PtHg2 (P4/mmm), +3% uniaxial strain along [110], other dimensions held | DFT-PBEsol (remark: doubtful) | energy relative to the unstrained cell: 6.356 meV/atom
VS2 (vanadium disulfide) (Pa-3), +2% biaxial strain in the (001) plane | DFT-PBE (remark: doubtful) | density of states within about 0.4 eV of the Fermi level: 0.927 states/eV per atom | spin polarisation near the Fermi level: 53.13 %
ScTaCl8 (P2), +2.25% shear strain between [010] and [100] | PBE+D3(BJ) | mean electron mass: 2.73 m_e
TiSiC2 (P3m1), -3% uniaxial strain along [0001] | DFT-PBE | mean transverse strain: 0.784 %
HgGaS2 (P-6m2) | PBE+D3(BJ) | volume: 25.1 Å³/atom
HfZrO4 (HZO) (I41/a) | DFT-PBE | calculated smallest direct gap: 4.378 eV
BaSrTi2O6 (Amm2) | DFT-HSE06 | calculated band gap: 3.31 eV; vs experimental value: Ba0.5Sr0.5TiO3 (alloy, Pm-3m): optical gap = 3.2 eV (film, spin-coated at 8000 rpm on Si, annealed at 850 C, Tauc plot from reflectance)
NbTa (Cmmm) | DFT-PBE | density of states within about 0.2 eV of the Fermi level: 1.442 states/eV per atom | mean Fermi velocity: 5.180 10⁵ m/s
LiAgCl2 (R-3m) | DFT-PBEsol | static permittivity: 6.1
IrCo2PdSi4 (Pm) | DFT-PBEsol | calculated band gap: 0.00 eV
Hf2ZrV2O10 (R3m) | DFT-PBEsol | volume: 9.9 Å³/atom
ScCdInO4 (R3m), -2% biaxial strain in the (11-20) plane | DFT-PBEsol | lattice constant a: 3.463 Å | lattice constant c: 26.79 Å | density: 5.887 g/cm³ | mean distance to the nearest neighbour: 2.095 Å | shortest distance from O to its first shell of neighbours: 2.042 Å | longest distance from O to its first shell of neighbours: 2.293 Å
CoNiAl (F-43m) | DFT-PBEsol | density: 6.018 g/cm³ | mean distance to the nearest neighbour: 2.349 Å | lattice constant a: 5.424 Å | mean distance from the Ni site to its 8 nearest neighbours: 2.349 Å
cubic barium titanate, -0.8% biaxial strain in the (001) plane | GW (G0W0@PBEsol) | calculated band gap: 3.20 eV; vs experimental value: unstrained BaTiO3 (Pm-3m): band gap = 3.41 eV (thermal gap from high-temperature equilibrium conductivity (above 600 C), conductivity minimum vs PO2)
cubic titanium carbide | SevenNet-0 (machine-learned potential) (remark: without LO-TO splitting) | top optical phonon: 358 cm-1
GeSiO4 (Cmmm) | SCAN | hole mass (harmonic mean over directions): 1.287 m_e